DFT results

fluorinated w-ZnO(10-10) (11.9 F/nm²), ligand transfer F* + SiBr(CH3)3 → Br* + SiF(CH3)3, which hands Br to a top Zn atom (originally bonded to 4 F and 1 O), 1.34 nm² cell / rev-vdW-DF2//r2SCAN+rVV10 (remark: not checked against measurements; the surface is metastable, as it has a lower form) / energy of the most strongly bound state found (relative to the separated reactants): -1.70 eV / reaction energy (from the most strongly bound state found to the separated products): 0.59 eV